{"compound": "ZrO2", "space_group": "Pca21", "system": "Be on Zr's site", "method": "DD-RSH-CAM", "remark": "this charge state isn't settled", "distance from the Be atom to its nearest neighbour, O (charge -2) [Å]": 1.55, "displacement of the Be atom from the lattice site (charge -2) [Å]": 1.11}
{"compound": "gaseous OsBr2⁻", "system": "anion of: osmium dibromide", "method": "ωB97M-V//ωB97X-D3(BJ)", "ground-state spin multiplicity": 4}